{"formula": "ZrSnSi2Se6", "sg": "No. 5", "xc": "HSE", "calculated least direct gap [eV]": 1.81}
{"formula": "B5CN4", "sg": "No. 12", "xc": "a learned potential, on a structure that the potential relaxed and DFT didn't", "volume by a learned potential, on a structure that it relaxed and DFT didn't [Å³ per atom]": 8.85, "formation energy by a learned potential, on a structure that it relaxed and DFT didn't [eV per atom]": -0.951, "energy above rivals by a learned potential, on a structure that it relaxed and DFT didn't [meV per atom]": 132}
{"formula": "InGa3S4", "sg": "Pnma", "case": "(101) surface, another cut", "xc": "r2SCAN+rVV10", "surface energy [J/m2]": 0.6}
{"formula": "Ta6O", "sg": "No. 2", "xc": "r²SCAN", "density [g/cm³]": 16.02, "energy above competing phases [meV/atom]": 33, "cohesive energy [eV/atom]": 7.82, "states at Fermi level [per eV per atom]": 0.47}